| Formula | Functional | Valence band step from the substrate to the film [eV] | Conduction band step from the substrate to the film [eV] |
|---|---|---|---|
| Pnma YScO3(110) on P2/c YTaO4(001) | r2SCAN+rVV10 with HSE06 band edges | 0.270 | 0.941 |